Computed values

In3AsS3 (space group Cm) by r²SCAN with spin–orbit coupling (remark: The undoped crystal's own electrons and holes change the coefficient by 10 μV/K or more up to 10¹⁹ per cm³ at 900 K, and the second set's often at heavier doping and lower temperature too. Those values hang on the gap, and on giving electrons and holes the same relaxation time. r2SCAN usually makes a gap too narrow. HSE06 gives these bands a gap of 1.25 eV) -> ni(600 K) 1.8e+16 cm⁻³, ni(900 K) 4.1e+17 cm⁻³